Computed values

formula  case  method  remark  result
β-Si3N4 (0001) facet functionalized with NH2 at 6.0/nm² and NH at 6.0/nm²  C atom (in C4H11NSi; bonded to 3 H and C; one of 2 alike) of the adsorbed product of the step N-SiH2(NEt2)* + H → N-SiH2(NEtCHMe)* + H2 (earlier: SiH2(NEt2)2 binds at N-H and loses NEt2 as HNEt2), adsorption density 0.67 nm⁻²  PBEsol ΔSCF on r2SCAN+rVV10 geometries  its lab check passed, but had no case like this; the product may have lower forms  core-level C 1s binding energy (from the vacuum level of the adsorbate-free surface, calibrated to one measured line) 289.33 eV
sulfur-doped SnO2 (space group P42/mnm) with 3.12% of the oxygen substituted (1.7×10²¹ dopant atoms/cm³)  periodic array of neutral dopants, at the undoped r2SCAN lattice, site symmetry m, no spin-orbit coupling  LAK on r2SCAN geometries  not checked against measurements; another form is close in energy, and other methods may prefer it  number of free carriers per dopant in the host's bands 0.00